DFT results

When cubic TlKFr<sub>2</sub>Br<sub>6</sub> (space group Fm-3m, #225) is calculated with r2SCAN+rVV10, the distance to the convex hull is 21 meV per atom, the mass density is 4.99 g/cc and the E<sub>form</sub> (SOC) is -1.453 eV atom⁻¹.

When Tl4SIF (space group P21/m) is calculated with r2SCAN+rVV10, the electric field gradient V<sub>zz</sub> at S is -1.29 ×10²¹ V/m², the EFG asymmetry parameter η at the S site is 0.48, the abs(C<sub>Q</sub>) for S is 2.17 MHz, the S NQR frequency ν<sub>NQR</sub> (highest line) is 1.13 MHz, the electric field gradient V<sub>zz</sub> at I is -3.92 ×10²¹ V/m² and the EFG asymmetry parameter η at the I site is 0.98.

When Hf2MnRu (space group Fm-3m) is calculated with r2SCAN, the 5d-projected electron count per Hf site in the occupied bands is 3.0, the occupied Hf 5d band center relative to the Fermi level is -2.43 eV, the 3d-projected electron count per Mn site in the occupied bands is 5.9, the occupied Mn 3d band center relative to the Fermi level is -1.77 eV, the 4d-projected electron count per Ru site in the occupied bands is 7.3 and the occupied Ru 4d band center relative to the Fermi level is -2.74 eV.

We ran r2SCAN on tetragonal Ir<sub>4</sub>MgLa<sub>2</sub>Si<sub>3</sub> (space group P-4m2, #115) and found that its E<sub>form</sub> is -0.99 eV atom⁻¹.

When CaInGa (space group C2/m) is calculated with r2SCAN, the 5s-projected electron count per In site in the occupied bands is 1.2, the occupied In 5s band center relative to the Fermi level is -5.95 eV, the 5p-projected electron count per In site in the occupied bands is 2.4, the occupied In 5p band center relative to the Fermi level is -2.98 eV, the 4s-projected electron count per Ga site in the occupied bands is 1.2 and the occupied Ga 4s band center relative to the Fermi level is -6.64 eV.

We ran r2SCAN on orthorhombic GaIn<sub>2</sub>Ag (space group Amm2, #38) and found that its absorption cross section per particle volume (C<sub>abs</sub>/V) for a small sphere immersed in water, 400 to 700 nm is 7.7 μm²/μm³ and its absorption cross section per particle volume (C<sub>abs</sub>/V) for a small sphere immersed in water, 700 to 1350 nm is 1.6 μm²/μm³.

When tetragonal TlTh<sub>2</sub> (space group I4/mcm, #140) is calculated with r2SCAN, the wavelength of the dip in R(λ) is 720 nm and the reflectance at the local minimum of the reflection spectrum is 65 %.

We ran r2SCAN on MgCu2-type Pd<sub>2</sub>Ba and found that its smallest palladium–palladium separation d<sub>min</sub> is 2.83 angstrom and its nearest-neighbour Ba–Pd distance is 3.32 angstrom.